Computed values

V<sub>2</sub>W<sub>2</sub>CN<sub>3</sub> [Pmm2, No. 25], -1% biaxial strain in the (001) plane; PW91; volume: 9.6 Å³ per atom
ordered Sn<sub>0.5</sub>Si<sub>0.5</sub>O<sub>2</sub> [C2, No. 5]; PBE; lattice constant a: 5.320 Å; lattice constant b: 9.429 Å; lattice constant c: 9.002 Å; density: 3.101 g/cm³; mean distance to the nearest neighbour: 1.708 Å; β of the conventional cell: 90.90 °
TiTaN<sub>2</sub> [P4/mmm, No. 123]; LAK; density of states within about 0.2 eV of the Fermi level: 0.449 states/eV per atom; mean Fermi velocity: 8.085 10⁵ m/s
beta-Sn<sub>3</sub>N<sub>4</sub>; LDA; volume: 15.9 Å³ per atom
MgY<sub>2</sub>C<sub>2</sub> [P-6m2, No. 187], on the lattice of MgSc2C2; r2SCAN; mean distance to the nearest neighbour: 2.196 Å; mean distance from the Y site to its 5 nearest neighbours: 2.398 Å
ordered Ge<sub>0.25</sub>Sn<sub>0.75</sub>O<sub>2</sub> [Cmmm, No. 65]; PBE; mean electron mass: 0.16 electron masses
BaSr<sub>2</sub>Sn<sub>3</sub>O<sub>9</sub> [P4/mmm, No. 123]; SevenNet-0 (machine-learned potential); volume: 14.2 Å³ per atom
Ti<sub>2</sub>TaAl<sub>3</sub> [P4/mmm, No. 123]; SevenNet-l3i5 (machine-learned potential); energy of formation: -0.36 eV per atom